DFT results

compound	symmetry	system	method	remark	result
Hf2PdNi9	P4/mmm	neutral vacancy on the Pd sublattice, 48-atom cell	r2SCAN meta-GGA	doubtful	net spin magnetic moment per cell 9.675 Bohr magnetons
RbK2I3	P-3m1	neutral vacancy on the Rb sublattice, 24-atom cell	DFT-LDA	doubtful: the moment doesn't fit the electron count, so bands are partly filled on this k-mesh	net spin magnetic moment per cell 0.609 Bohr magnetons; highest spin magnetic moment among all atomic sites 0.068 Bohr magnetons
Mg3Zn3Se4Te2	P3m1	As substituting for Te (site 1 of 2), 1 in 6	DFT (PBEsol)	doubtful: the moment doesn't fit the electron count, so bands are partly filled on this k-mesh	net spin magnetic moment per cell 0.528 Bohr magnetons; highest spin magnetic moment among all atomic sites 0.066 Bohr magnetons
Ca3PBr3	Pm-3m	substitutional Cu on the Ca site, 4.76% Cu	DFT (PBEsol)	doubtful: the moment doesn't fit the electron count, so bands are partly filled on this k-mesh	net spin magnetic moment per cell 0.674 Bohr magnetons; highest spin magnetic moment among all atomic sites 0.275 Bohr magnetons
HfSn2S2Se4	P3m1	substitutional P on the S site (next to 3 Hf), 1 in 8	r2SCAN+D3(BJ)	doubtful: the moment doesn't fit the electron count, so bands are partly filled on this k-mesh	net spin magnetic moment per cell 0.556 Bohr magnetons; highest spin magnetic moment among all atomic sites 0.141 Bohr magnetons
ferroelectric lithium metaniobate	R3c	substitutional P on the O site, 1 in 24	DFT (PBEsol)	-	net spin magnetic moment per cell 1 Bohr magnetons; highest spin magnetic moment among all atomic sites 0.389 Bohr magnetons
HfCoAl2	P4/mmm	neutral Co vacancy, 32-atom cell	DFT (PBEsol)	doubtful	net spin magnetic moment per cell 1.639 Bohr magnetons
wurtzite-stannite Cu2CdSiS4	-	substitutional Fe on the Si site, 1 in 4	r2SCAN meta-GGA	-	net spin magnetic moment per cell 4 Bohr magnetons; highest spin magnetic moment among all atomic sites 3.488 Bohr magnetons
ordered In0.8Al0.2P0.6As0.4	Imm2	neutral vacancy on the P sublattice (next to 2 Al and 2 In), 30-atom cell	r2SCAN meta-GGA	doubtful: the moment doesn't fit the electron count, so bands are partly filled on this k-mesh	net spin magnetic moment per cell 0.556 Bohr magnetons; highest spin magnetic moment among all atomic sites 0.110 Bohr magnetons
scheelite-type zirconium orthogermanate	-	substitutional Rh on the Zr site, 1 in 8	r2SCAN+rVV10	-	net spin magnetic moment per cell 1 Bohr magnetons; highest spin magnetic moment among all atomic sites 0.599 Bohr magnetons
Ag2Cu2TiS4	I-42m	P substituting for S, 1 in 16	r2SCAN+D3(BJ)-ATM	-	net spin magnetic moment per cell 1 Bohr magnetons; highest spin magnetic moment among all atomic sites 0.149 Bohr magnetons
ordered Cd0.5Zn0.5S	P3m1	neutral vacancy on the Cd sublattice (site 3 of 3), 36-atom cell	DFT (PBEsol)	doubtful: the moment doesn't fit the electron count, so bands are partly filled on this k-mesh	net spin magnetic moment per cell 0.692 Bohr magnetons; highest spin magnetic moment among all atomic sites 0.087 Bohr magnetons
stannite copper cadmium tin sulphide	I-42m	substitutional Ge on the S site, 1 in 16	r2SCAN+D3(BJ)-ATM	doubtful: the moment doesn't fit the electron count, so bands are partly filled on this k-mesh	net spin magnetic moment per cell 0.667 Bohr magnetons; highest spin magnetic moment among all atomic sites 0.124 Bohr magnetons
MgLa3AlS7	P63	substitutional Br on the S site (site 3 of 3), 1 in 14	r2SCAN meta-GGA	doubtful	net spin magnetic moment per cell 0.338 Bohr magnetons; highest spin magnetic moment among all atomic sites 0.038 Bohr magnetons
Mg2MnO3	C2/m	substitutional In on the Mg site, 1 in 8	GAM	doubtful	net spin magnetic moment per cell 0.019 Bohr magnetons; highest spin magnetic moment among all atomic sites 4.389 Bohr magnetons
RhGaSe3	-	substitutional Sn on the Ga site in a sheet, 1 in 4	r2SCAN meta-GGA	doubtful	net spin magnetic moment per cell 0.334 Bohr magnetons; highest spin magnetic moment among all atomic sites 0.071 Bohr magnetons
La2W2O9	P-1	Ge substituting for W (5-fold site), 1 in 4	GAM	-	net spin magnetic moment per cell 2 Bohr magnetons; highest spin magnetic moment among all atomic sites 0.548 Bohr magnetons
NiBF5	C2/c	substitutional S on the F site (site 1 of 3), 1 in 20	r2SCAN+rVV10	not the ground state	net spin magnetic moment per cell 9 Bohr magnetons; highest spin magnetic moment among all atomic sites 1.766 Bohr magnetons
lithium barium orthophosphate (LiBaPO4)	Cc	substitutional N on the O site (site 2 of 4), 1 in 24	r2SCAN+D3(BJ)	-	net spin magnetic moment per cell 1 Bohr magnetons; highest spin magnetic moment among all atomic sites 0.545 Bohr magnetons
ordered Mg0.125Cd0.125Zn0.75S	P-42m	neutral vacancy on the Zn sublattice (site 1 of 3), 32-atom cell	SOGGA	doubtful: the moment doesn't fit the electron count, so bands are partly filled on this k-mesh	net spin magnetic moment per cell 1.174 Bohr magnetons; highest spin magnetic moment among all atomic sites 0.168 Bohr magnetons
orthorhombic InS	Pnnm	Pd substituting for In, 1 in 16	v2-sregTM	-	net spin magnetic moment per cell 1.038 Bohr magnetons; highest spin magnetic moment among all atomic sites 0.418 Bohr magnetons
ordered Zr0.5Ti0.5Zn2	F-43m	substitutional Ni on the Zn site, 1 in 16	DFT (PBEsol)	doubtful	net spin magnetic moment per cell 8.351 Bohr magnetons
Li2PbF6	R3	neutral F vacancy (site 1 of 2), 36-atom cell	r2SCAN+rVV10	-	net spin magnetic moment per cell 1 Bohr magnetons; highest spin magnetic moment among all atomic sites 0.170 Bohr magnetons
HgMnF6	R-3	neutral interstitial H, 32-atom cell	DFT (PBEsol)	-	net spin magnetic moment per cell 13 Bohr magnetons; highest spin magnetic moment among all atomic sites 3.247 Bohr magnetons
LiOsCl6	C2/m	neutral interstitial H, 32-atom cell	r2SCAN meta-GGA	doubtful	net spin magnetic moment per cell 0.284 Bohr magnetons; highest spin magnetic moment among all atomic sites 1.698 Bohr magnetons
stannite Cu2ZnGeTe4	-	substitutional vanadium on the Zn site, 1 in 5	DFT (PBEsol)	doubtful: the moment doesn't fit the electron count, so bands are partly filled on this k-mesh	net spin magnetic moment per cell 2.296 Bohr magnetons; highest spin magnetic moment among all atomic sites 2.075 Bohr magnetons
TiPt2Se3Te3	P3m1	I substituting for Te (site 1 of 3), 1 in 12	HSE06+D3(BJ)	-	net spin magnetic moment per cell 1.518 Bohr magnetons
Mg3Zn4O7	C2	substitutional N on the O site (site 3 of 4), 1 in 14	r2SCAN meta-GGA	-	net spin magnetic moment per cell 1 Bohr magnetons; highest spin magnetic moment among all atomic sites 0.635 Bohr magnetons
orthorhombic diantimony trisulfide	-	substitutional vanadium on the Sb site (3-fold site), 6.25% V	SCAN+rVV10	-	net spin magnetic moment per cell 2 Bohr magnetons; highest spin magnetic moment among all atomic sites 1.906 Bohr magnetons
ordered WSe0.75Te1.25	P3m1	substitutional Sb on the Te site (site 3 of 5), 1 in 15	vdW-DF-C09	doubtful	net spin magnetic moment per cell 0.329 Bohr magnetons; highest spin magnetic moment among all atomic sites 0.070 Bohr magnetons
orthorhombic iron disilicide	-	substitutional S on the Si site (site 2 of 2), 1 in 16	r2SCAN meta-GGA	doubtful	net spin magnetic moment per cell 2 Bohr magnetons
chalcopyrite ZnSnP2	I-42d	Hf substituting for Zn, 1 in 8	GAM	doubtful: the moment doesn't fit the electron count, so bands are partly filled on this k-mesh	net spin magnetic moment per cell 0.592 Bohr magnetons; highest spin magnetic moment among all atomic sites 0.209 Bohr magnetons